Calculations on δ-AuSn (space group P63/mmc) (at 1 GPa) with LDA (VWN)+SOC yield a density of electronic states g(E) within roughly 0.2 eV on either side of the Fermi level of 0.316 states/eV per atom and an average band velocity magnitude at E_F of 11.00 10⁵ m/s.
With HSE06@PBE, we obtain for a sheet of In2TeSe a calculated E_g (direct) of 1.697 eV.
With PBEsol, we obtain for gamma′-Ni3Al (space group Pm-3m) (remark: without LO-TO splitting) a highest phonon wavenumber at q = 0 (without LO–TO splitting) of 344 cm-1.
With LDA, we obtain for hcp Ag (space group P6₃/mmc, no. 194) (+1% axial strain along [0001] at fixed cross-section) a lowest zone-centre optic mode frequency (negative when imaginary) of 71.04 cm-1.
Calculations on Ni2In-type BaH₂ with PBEsol (remark: without LO-TO splitting) yield a highest phonon wavenumber at q = 0 (without LO–TO splitting) of 959 cm-1.
Calculations on Cr₃C₂N (space group P6̄2m, no. 189) ((0001) in-plane biaxial strain of +1.6%) with SCAN (remark: doubtful) yield a volume per atom of 8 A^3/atom.
With GW (G0W0 from PBE), we obtain for ordered Hf₀.₅Zr₀.₅O₂ (space group Cmmm, no. 65) (+1.6% uniaxial strain parallel to [001]) a calculated E_g (direct) of 5.237 eV.
With PBE, we obtain for Ca₂Ge₂Se₃Te₃ (space group Cm, no. 8) (remark: doubtful: it includes the strain energy of another functional's geometry) a ΔE_f of -0.7 eV atom⁻¹.